Calculated properties

Formula; Symmetry; System; Functional; Calculated smallest valence-to-conduction band gap at the same k-point [eV]
monoclinic In2TeSe; Cm; -; HSE06@PBE; 0.826
Pb3Se2Te; Immm; (100) surface, 8.9 Å film; LDA (VWN); 0.743
rhombohedral InGaNAs; R3m; (11-20) face, 5.6 Å film; PBE+D3; 0.516
InY2AlN4; P3m1; (11-20) surface, 7.2 Å film; HSE06@PBE; 2.231